DFT results

Task: estimate the DFT (PBEsol) result for tetragonal ordered Ta0.5Nb0.5Te4(100) (P422, no. 89) (film thickness 6.5 Å).
Answer: work function φ 4.71 eV

Task: estimate the DFT (PBE) result for monoclinic NbMoAs2(010) (P21/m, no. 11) (film thickness 6.9 Å).
Answer: work function φ 4.28 eV

Q: What does DFT (PBE) give for corundum-type V2O3(0001) (R-3c, no. 167) (film thickness 4.8 Å)?
A: The work function φ is 3.23 eV.
Experimentally, V2O3 (R-3c) has a work function of 4.9 eV (average for clean surface).

Q: What does r2SCAN meta-GGA give for hexagonal Na3Sb(10-10) (P63/mmc, no. 194) (film thickness 9.3 Å)?
A: The work function φ is 3.18 eV.

Task: estimate the WC result for a neutral S vacancy (next to 1 Hf and 2 Zr) in a sheet of Hf2ZrS3Se3 (simulation box of 27 atoms) (remark: doubtful).
Answer: work function φ 4.91 eV

Q: What does DFT (PBE) give for a sheet of NbTaS2Se2?
A: The work function φ is 5.69 eV.

Q: What does DFT-LDA give for orthorhombic ordered Ta0.5Nb0.5Bi(010) (Imm2, no. 44) (film thickness 3.9 Å)?
A: The work function φ is 4.81 eV.

Q: What does DFT (PBEsol) give for tetragonal AgNiIn(100) (I4mm, no. 107) (film thickness 7.9 Å)?
A: The work function φ is 4.28 eV.

Task: estimate the vdW-DF result for monoclinic FeCoNi(001) (P2/m, no. 10) (film thickness 12.2 Å).
Answer: work function φ 4.66 eV

Q: What does DFT (PBEsol) give for tetragonal Ni2Cu(100) (I4/mmm, no. 139) (film thickness 4.9 Å)?
A: The work function φ is 4.51 eV.

Q: What does DFT (PBE) give for a (100) slab of PtPd (slab thickness ca. 9 Å, Miller indices {111} referred to the underlying cubic lattice)?
A: The work function φ is 5.50 eV.

Q: What does r2SCAN meta-GGA give for rhombohedral Y4AgHg2In(11-20) (R-3m, no. 166) (film thickness 10.3 Å)?
A: The work function φ is 3.62 eV.